Calculated properties

Ag₃RbSeTe in P3m1 / r2SCAN / formation energy: -0.5 eV per atom
Zn2Al in I4/mmm / vdW-DF3-opt2 (remark: without LO-TO splitting) / highest zone-center phonon frequency: 328 cm⁻¹